Computed values

With GGA-PBEsol, we obtain for TaBe2B3 (space group P3m1) a cell volume per atom of 8.8 A^3/atom.
With r²SCAN, we obtain for LiPaF$_6$ (space group Fm$\bar{3}$m) an ε$_{inf}$ of 1.98, a lowest optical phonon frequency ω$_{opt}$(Γ) of -39 cm⁻¹ and a maximum phonon frequency ω$_{max}$ at Γ (with NAC) of 627 cm⁻¹.
Calculations on demicheleite-(Br) (BiSBr) (space group Pnma) with r²SCAN+D4 yield a static dielectric constant of 37.1.
With r²SCAN, we obtain for BaPdH$_3$ (space group Cmcm) a volumetric mass density of 5.65 g cm⁻³, a cohesive energy of the solid of 2.95 eV atom⁻¹ and an electronic density of states at the Fermi level N(E$_F$) of 0.143 per eV per atom.